CaNi2(PO4)2 in C2/c
functional: r²SCAN+U and HSE06
electronic permittivity: 2.94
refractive index: 1.72
birefringence: 0.023
reflectance below the gap: 0.069
electronic polarisability: 14.4 Å³ per formula unit
highest polar longitudinal frequency: 1180 cm-1

La2(CN2)NCl in Cmmm
functional: HSE06
electronic permittivity: 4.50
refractive index: 2.12
birefringence: 0.101
reflectance below the gap: 0.129
electronic polarisability: 16.4 Å³ per formula unit